trigonal ScInTeO6 [P312] was studied in r2SCAN, where its energy above the convex hull equals 92 meV atom⁻¹, its E_coh equals 4.91 eV/atom, its crystallographic density D_x equals 5.86 g/cc and its ΔE_f with SOC equals -2.038 eV/atom.
Within HSE06, tetragonal BaAg2Ta2O7 [I4/mmm] is found to have a theoretical direct gap E_g^dir of 2.98 eV, a theoretical E_g (with SOC) of 2.72 eV and a theoretical E_g^dir (with SOC) of 2.90 eV.
triclinic C10H24CdCl2N4S2 [P-1] was studied in r²SCAN+rVV10, where its energy above the convex hull equals 109 meV atom⁻¹, its E_coh equals 4.06 eV/atom and its crystallographic density D_x equals 1.69 g/cc.
trigonal CsRbSeF6 [P3m1] was studied in r²SCAN shifted to the HSE06 gap, where its static index of refraction (electronic only) equals 1.62, its ε_∞ equals 2.64, its refractive index at 589 nm equals 1.65, its optical birefringence (λ → ∞) equals 0.043, its Δn at 589 nm equals 0.045 and its Abbe number equals 39.
The 193Ir Mössbauer spectrum of MgIrPdGa [F-43m] was studied in r2SCAN, where its Ir isomer shift relative to Ir metal equals -0.55 mm/s and its nuclear quadrupole splitting of Ir equals 0.00 mm/s.
PdTi3S6 [R-3] was studied in r2SCAN, where its Pd 4d projected DOS at the Fermi level (states/eV per Pd atom) equals 0.46, its Ti 3d projected DOS at the Fermi level (states/eV per Ti atom) equals 0.38 and its S 3p projected DOS at the Fermi level (states/eV per S atom) equals 0.12.
monoclinic Ca2Zn2Ga [C2/c] was studied in r2SCAN, where its volume-specific absorption cross-section σ_abs/V of a small sphere in H₂O (400–700 nm) equals 24 μm²/μm³ and its volume-specific absorption cross-section σ_abs/V of a small sphere in H₂O (700–1350 nm) equals 4.2 μm²/μm³.
C38H24Co2N6O10 [P-1] was studied in r²SCAN+rVV10, where its zz component of the Co electric-field-gradient tensor in its principal axis system equals -17.2 ×10²¹ V/m², its asymmetry parameter η of the Co EFG tensor equals 0.21, its magnitude of e²qQ/h at the Co site equals 175 MHz and its maximum cobalt nuclear quadrupole resonance (NQR) frequency equals 37.3 MHz.
cubic Hf3ZrN4 [Pm-3m] was studied in r2SCAN, where its single-crystal elastic constant C11 equals 599 GPa, its single-crystal elastic constant C12 equals 118 GPa and its single-crystal elastic constant C44 equals 127 GPa.
monoclinic Ca6PN2Br3 [C2/m] was studied in r2SCAN, where its r²SCAN energy gap without spin-orbit interaction equals 2.42 eV.
Within r2SCAN, NdCuSi [P63/mmc] is found to have a density of states at the Fermi energy of 0.43 per eV per atom.
Within r²SCAN+rVV10, Lu5Au2Te2 [Cmce] is found to have a zz component of the Te electric-field-gradient tensor in its principal axis system of -4.63 ×10²¹ V/m² and an asymmetry parameter η of the Te EFG tensor of 0.43.
monoclinic Rb2Cu2GeCl6 [C2/m] was studied in r²SCAN+rVV10, where its mean Bader atomic volume of rubidium equals 28.8 Å^3, its mean Bader atomic volume of copper equals 15.1 Å^3, its mean Bader atomic volume of germanium equals 16.3 Å^3 and its mean Bader atomic volume of chlorine equals 30.9 Å^3.
rhombohedral Y2Rh3Cu [R-3m] was studied in r2SCAN, where its bulk modulus B_0 equals 148 GPa.
triclinic C24H22CuN4O8 [P-1] was studied in r²SCAN+rVV10, where its N 2p electron count per atom (filled states) equals 3.6, its N 2p-band center vs. VBM (occupied states) equals -5.72 eV, its H 1s electron count per atom (filled states) equals 0.6, its H 1s-band center vs. VBM (occupied states) equals -6.31 eV, its Cu 3d electron count per atom (filled states) equals 9.3 and its Cu 3d-band center vs. VBM (occupied states) equals -2.26 eV.
Within r2SCAN, rhombohedral YMg2Pd9 [R-3m] is found to have a Pd–Pd nearest-neighbor distance of 2.58 Å, a nearest-neighbour bond length d(Mg–Pd) of 3.02 Å and a nearest-neighbour bond length d(Y–Pd) of 3.02 Å.
Within r2SCAN, trigonal Sc2NiPt3Ga2 [P3m1] is found to have a density of states at the Fermi energy of 0.62 per eV per atom.
Sc2CrFeSi2C [Cm] was studied in r2SCAN, where its single-crystal elastic constant C44 equals 118 GPa, its single-crystal elastic constant C55 equals 85.1 GPa, its single-crystal elastic constant C66 equals 84.6 GPa, its single-crystal elastic constant C15 equals 27.2 GPa, its single-crystal elastic constant C25 equals 1.3 GPa and its single-crystal elastic constant C35 equals 3.4 GPa.
orthorhombic La2IrZn5 [Cmcm] was studied in r2SCAN, where its interband contribution to ε_2 at 0.5 eV equals 110, its interband contribution to ε_2 at 0.75 eV equals 74, its interband contribution to ε_2 at 1 eV equals 59, its interband contribution to ε_2 at 1.25 eV equals 41, its interband contribution to ε_2 at 1.5 eV equals 25 and its interband contribution to ε_2 at 2 eV equals 17.
orthorhombic ScPdSi2 [Cmcm] was studied in r2SCAN, where its density of states at the Fermi energy equals 0.31 per eV per atom.
Within r2SCAN, monoclinic Ni5Cu6 [C2/m] (remark: metallic, and in good metals electrons carry most of the heat) is found to have a Pugh's ratio B/G of 2.48, a longitudinal elastic wave velocity (v_l) of 5.55 km/s, a transverse wave speed c_T of 2.84 km/s, a Debye sound velocity v_D of 3.18 km/s, a Debye temperature T_D of 426 K and a κ_L,min of 1.3 W/(m·K).
Within r²SCAN with spin–orbit coupling, tetragonal K7O2ICl2 [I4/mmm] is found to have a valence-band spin splitting Δ_v of 0.00 meV, a valence-band spin-splitting coefficient α of 0.00 eV Å, a magnitude of the conduction-band spin splitting of 0.00 meV and a spin-splitting coefficient α_CB of 0.00 eV Å.
Within r2SCAN, orthorhombic Ca4FeN4 [Ibca] is found to have a theoretical direct gap E_g^dir of 1.16 eV.
ZrIr3Si2 [C2/m] was studied in r2SCAN, where its interband contribution to ε_2 at 3 eV equals 16 and its interband contribution to ε_2 at 5 eV equals 10.